{"compound": "trigonal ordered Sn0.5Ge0.5S0.5Se1.5", "space_group": "P3m1, trigonal", "method": "SevenNet-0+D3(BJ) (machine-learned potential)", "enthalpy of formation [eV/atom]": -0.35}
{"compound": "TiNbRu2Co2", "space_group": "Imm2", "method": "OFR2", "remark": "doubtful: it includes the strain energy of another functional's geometry", "enthalpy of formation [eV/atom]": -0.17}
{"compound": "Ga2AlP2As", "space_group": "Pmm2", "method": "DFT-PBEsol", "enthalpy of formation [eV/atom]": -0.42}
{"compound": "orthorhombic ordered CrSeCl0.5I0.5", "space_group": "Pmm2, orthorhombic", "method": "DFT (r2SCAN)", "remark": "doubtful: it includes the strain energy of another functional's geometry", "enthalpy of formation [eV/atom]": -0.96}
{"compound": "hexagonal LaCuPb", "space_group": "P63mc, hexagonal", "method": "PET-OMat-S (machine-learned potential)", "enthalpy of formation [eV/atom]": -0.44}
{"compound": "tetragonal CaMgGa2Al", "space_group": "I-4m2, tetragonal", "method": "optB88-vdW", "enthalpy of formation [eV/atom]": -0.43}
{"compound": "orthorhombic Pb3CdTe4", "space_group": "Amm2, orthorhombic", "method": "r2SCAN+rVV10", "enthalpy of formation [eV/atom]": -0.40}
{"compound": "orthorhombic Ba2CoAgN2", "space_group": "Pmmm, orthorhombic", "method": "MACE-MPA-0 (machine-learned potential)", "enthalpy of formation [eV/atom]": -0.26}